Within r2SCAN+D4, hexagonal lutetium iodide (P63/mmc) is found to have a density of 4.73 g cm⁻³ and a decomposition energy (negative if stable) of 124 meV atom⁻¹. In the lab, LuI3 (BiI3 type, R-3) shows a density of 5.6 g/cm³ (single crystal).